Computed values

Q: What does optB88-vdW//r²SCAN+rVV10 give for the reaction N-H* + MoO2Cl2 → N-MoO2Cl* + HCl at a full inhibitor layer of 2,2,6,6-tetramethyl-3,5-heptanedione (enol) (bound by Hthd + NH2* → C11H19O2* + NH3; 1.7 per nm²), less one molecule per cell, on amorphous Si3N4 with surface densities of 4.3 NH2 and 4.3 NH per nm² (1.16 nm² cell) (remark: not checked against measurements; its edge-sharing tetrahedra may be unusually reactive; one patch of a glass that a learned potential made; the reference layer relaxed to a lower form; the slab has a lower form)?
A: The transition-state energy relative to the separated reactants is -0.14 eV, the ΔE‡ (from the adsorbed state) is 1.05 eV, the ΔE_rxn (separated reactants → adsorbed products) is -0.50 eV and the overall reaction energy, separated reactants to separated products is -0.06 eV.